SiH₂I₂ on Co/Si-terminated CoSi(100) at an initial Co adatom coverage of 20.5 × 10¹⁴ cm⁻², periodic surface cell of 1.17 square nanometres
functional: rev-vdW-DF2
remark: an adsorbed state may be short-lived; it may split as it lands
d(I_ads–Co_surf), shortest: 2.57 angstrom
maximum I-Si bond length within the adsorbate: 2.56 angstrom
maximum Si-H bond length within the adsorbate: 1.50 angstrom